Simulation summary

Compound & Symmetry & Case & Functional & Result & measured \\
\hline
hexagonal BaTiO$_{3}$ & P6$_{3}$/mmc, hexagonal & - & DFT (r2SCAN) & formation energy -3.4 eV/atom & BaTiO3 (P4mm): formation enthalpy = -1647 kJ/mol (298 K) \\
defect chalcopyrite CdGa$_{2}$Te$_{4}$ & - & conduction-band electrons & HSE06 with spin–orbit coupling & (S²σ/τ)_max at T = 300 K 12 ×10¹⁰ W/(m K² s); (S²σ/τ)_max at T = 600 K 38 ×10¹⁰ W/(m K² s); (S²σ/τ)_max at T = 900 K 66 ×10¹⁰ W/(m K² s) & - \\
Ba$_{3}$NbP$_{3}$O & Pnma, orthorhombic & at T = 300 K & r2SCAN+rVV10 & 50% quantile of the κ$_{L}$-weighted phonon frequency distribution for a 100 nm grain size 40 cm⁻¹; 90% quantile of the κ$_{L}$-weighted phonon frequency distribution for a 100 nm grain size 97 cm⁻¹ & - \\
MgZrPd$_{2}$Bi$_{2}$ & I-42d, tetragonal & at T = 600 K & DFT (r2SCAN) & 3rd-order/2nd-order force ratio in percent for thermal displacements with classical statistics 24; percentage contribution of four-phonon processes to the scattering of heat-carrying phonons 11; percentage of lattice thermal conductivity from wave-like tunnelling 6 & - \\